Computed values

* Sr3CaMnO6 (space group R-3c): r²SCAN+U electron mass (in the ab plane) 6.0 m_e, electron mass (along c) 6.4 m_e
* RbMnCl3·2H2O (space group P-1): r²SCAN+U mean Bader basin volume (Rb) 27.5 Å³, mean Bader basin volume (Mn) 10.9 Å³, mean Bader basin volume (O) 18.2 Å³, mean Bader basin volume (H) 2.2 Å³, mean Bader basin volume (Cl) 31.8 Å³
* W-Ru-Ga compound WRu5Ga4 (space group P4/mmm): r2SCAN mean Bader basin volume (W) 13.5 Å³, mean Bader basin volume (Ru) 16.1 Å³, mean Bader basin volume (Ga) 10.9 Å³
* RbNpTeSe (space group R3m): r²SCAN+rVV10 electrons per atom (filled shells, Rb 4p) 6.0, band centre from the valence band top (filled shells, Rb 4p) -11.95 eV, electrons per atom (filled shells, Np 6d) 1.9, electrons per atom (filled shells, Np 5f) 4.2, band centre from the valence band top (filled shells, Np 5f) -0.74 eV, electrons per atom (filled shells, Te 5s) 1.7